| Formula | Symmetry | Case | Functional | Result |
|---|---|---|---|---|
| O2Ti(B) | C2/m, no. 12 | +2.4% biaxial strain in the (010) plane, other dimensions held | Buckingham (force field) | elastic strain energy 17.82 meV atom⁻¹; average of the two in-plane principal stresses (tension taken as positive) 9.380 GPa |
| CoGeNa2O4 | Pmn2_1, no. 31 | - | GGA-PBEsol | first-shell Ge bond distance (max.) 1.793 Å |